{"formula": "Ca₂P", "sg": "I4/mmm", "xc": "r²SCAN+rVV10", "real part of the dielectric function at 633 nm": 7.3, "absorptive part ε2 of the complex permittivity for 633 nm light": 4.7}
{"formula": "Ag₅Zn₃", "sg": "Cmmm", "xc": "r2SCAN", "unscreened intraband plasma energy [eV]": 8.55, "smallest principal Drude plasma energy ħω_p [eV]": 7.78, "localized surface plasmon resonance quality factor −ε1/ε2 at 633 nm": 2.8, "αs (opaque sample) [%]": 15, "daylight transmission at 10 nm thickness [%]": 39, "hyperbolic bandwidth [eV]": 0.00}
{"formula": "Sr₂Al₂Br", "sg": "R-3m", "xc": "r²SCAN+rVV10", "number of electrons in occupied 3p states per Al atom": 2.9, "DOS-weighted average of E − EF over occupied Al 3p states [eV]": -2.02, "number of electrons in occupied 4p states per Br atom": 5.7, "DOS-weighted average of E − EF over occupied Br 4p states [eV]": -6.01}
{"formula": "SrCu₄Ag", "sg": "Cmmm", "xc": "r2SCAN", "spectral reflectance R(λ) at 450 nm [%]": 55, "spectral reflectance R(λ) at 550 nm [%]": 61, "spectral reflectance R(λ) at 633 nm [%]": 70, "spectral reflectance R(λ) at 650 nm [%]": 71}
{"formula": "Sr2NH", "sg": "Fd-3m", "xc": "r2SCAN", "electron effective mass [m0]": 0.98}
{"formula": "RbHP₂O₆", "sg": "C2/c", "xc": "r2SCAN", "magnitude of the H quadrupole coupling constant [MHz]": 0.040, "max. NQR freq. (H) [MHz]": 0.034, "principal component of the electric field gradient at the phosphorus site [×10²¹ V/m²]": -7.90, "phosphorus electric field gradient (EFG) asymmetry parameter": 0.49}
{"formula": "YbP₂N₄", "sg": "Cc", "xc": "r2SCAN", "DOS effective mass md* of the conduction band [m0]": 1.5, "conduction band effective density of states Nc at 300 K [per cm³]": 4.6e+19, "energy difference between the first and second conduction bands [eV]": 0.02, "energy separation ΔE to the next valence band [eV]": 0.00}
{"formula": "Sc₂Rh₄Ga₃", "sg": "C2/m", "xc": "r2SCAN", "scandium 3d density of states at the Fermi energy per eV per scandium atom": 0.25, "rhodium 4d density of states at the Fermi energy per eV per rhodium atom": 0.22, "gallium 4s density of states at the Fermi energy per eV per gallium atom": 0.038, "gallium 4p density of states at the Fermi energy per eV per gallium atom": 0.19}